Q: What does DFT-r2SCAN give for RbNa<sub>6</sub>Hg<sub>4</sub> (space group #187)?
A: The daylight through a 10 nm film is 55 %, the width of hyperbolic range is 0.00 eV and the mean interband ε2 from 800 to 2500 nm is 39.

Q: What does DFT-r2SCAN give for Ca3La3Au4 (space group Amm2)?
A: The daylight through a 10 nm film is 41 %, the width of hyperbolic range is 0.00 eV and the mean interband ε2 from 800 to 2500 nm is 43.

Q: What does r²SCAN+rVV10 give for CaIn4SnS8 (space group R3m)?
A: The daylight through a 10 nm film is 78 %, the width of hyperbolic range is 0.01 eV and the mean interband ε2 from 800 to 2500 nm is 0.86.

Q: What does DFT-r2SCAN give for KBaHg<sub>6</sub> (space group #187)?
A: The daylight through a 10 nm film is 63 %, the width of hyperbolic range is 0.00 eV and the mean interband ε2 from 800 to 2500 nm is 27.